Simulation summary

- BeSiO3 [Ibam]: r2SCAN mh* (∥ c) 1.4 m_e, effective mass of holes in the a direction 3.0 m_e, b-axis hole mass mh,b 3.5 m_e
- CsCrTeO6 [P312]: r2SCAN mh* (ab plane) 7.0 m_e
- CsV(SO4)2 [R-3]: r2SCAN+U mh* (ab plane) 3.8 m_e
- NiSc7Br12 [R-3]: r2SCAN+rVV10 mh* (ab plane) 5.7 m_e, mh* (∥ c) 7.5 m_e